Simulation summary

formula & system & functional & remark & d(H–H) at the TS (bond formed) [angstrom] & TS bond length of the shorter of the two Si–H bonds that are cleaved [angstrom] & R(Si-H) in the transition-state geometry, longer of the two bonds broken [angstrom] & lower-bound estimate of the transition structure's imaginary frequency [1/cm] \\
\hline
otherwise uncovered silicon (001) surface with 2×1 periodicity & reaction H* + H* → H2(g) (recombinative desorption) at facing atoms of two dimer rows (Si-H and Si-H), 2.36 nm² cell & r²SCAN+rVV10 & a bare dimer is flat rather than buckled in some state; its electronic state is in doubt & 0.96 & 2.00 & 2.02 & 387 \\